Calculated properties

| Compound | Space group | Method | Result |
|---|---|---|---|
| cubic Hf3GeO8(211) surface | No. 215 | r²SCAN | E_surf 1.62 J m-2 |
| monoclinic Li2Fe2O3 (lithium iron oxide) | No. 5 | r²SCAN+U+rVV10 | magnetic moment 0.00 μB/atom |